Simulation summary

formula	system	functional	remark	result
decomposition of *CCHCHCHC to *CHCHCHC and *C on N-modified Ru(0001) (N adatom coverage 3.9 nm⁻²)	cell cross-section 1.02 nm^2	harmonic transition-state theory on r²SCAN+rVV10//rev-vdW-DF2	the same calculation in rev-vdW-DF2 missed its lab check on clean surfaces' barriers; the layer rearranges into a higher form than its reference, and a lower one may exist; the search may have missed a lower arrangement of the layer	200 °C forward rate constant, log10(k/s⁻¹) -6.8; 300 °C forward rate constant, log10(k/s⁻¹) -3.4; 400 °C forward rate constant, log10(k/s⁻¹) -0.9; log10 kb (s⁻¹ per site, unit coverages) at 300 °C 5.3
atomic Si adsorbed on Ni/Si-terminated NiSi(111) precovered with 7.8 O per nm²	cell cross-section 1.16 nm^2	r²SCAN+rVV10//rev-vdW-DF2	the same calculation in rev-vdW-DF2 missed its lab check on clean surfaces; the surface itself rearranges; the layer rearranges into a lower form than its reference; the layer has a lower arrangement that the search missed; the search may have missed a lower arrangement of the layer	ΔE_form (ref. SiH₄(g) and H₂(g)) -1.04 eV; adsorption energy relative to that on the clean surface (positive = destabilized) -0.25 eV